DFT results

Within DFT-LDA, Hf2CN (space group P-3m1, #164) is found to have a density of states within about 0.4 eV of the Fermi energy of 0.293 states/eV per atom. Within PET-OMat-S (machine-learned potential), an AgLi2Cl3(010) slab (space group Immm, #71) (5.2 Å thick film) is found to have a surface formation energy of 0.10 J/m^2. The (010) surface of LuYNi2In (space group Amm2) (7.7 Å film) was studied in DFT (PBE), where its density of states within about 0.2 eV of the Fermi energy equals 0.805 states/eV per atom. a Ta2AsP(010) slab (space group Imm2, #44) (6.8 Å thick film) was studied in MACE-MPA-0 (machine-learned potential), where its surface formation energy equals 2.15 J/m^2. H4MgCdO4 (space group C2/m) was studied in PBEsol+D3(BJ) (remark: doubtful), where its direction-averaged hole mass mh (harmonic mean) equals 1.103 m₀. Within DFT (PBEsol), a rock-salt ZrN(001) slab (6.8 Å thick film) is found to have a work function of 2.24 eV. Experiment gives ZrN (Fm-3m) a work function of 3.9 eV. A Cr dopant on a Co site in SnCoCu2S4 (space group I-42m, #121) (substitution level 1/4) was studied in SevenNet-l3i5 (machine-learned potential), where its substitutional energy equals -0.27 eV. a Ti2SiGe(100) slab (space group C2/m, #12) (4.4 Å thick film) was studied in DFT (r2SCAN), where its work function equals 3.61 eV.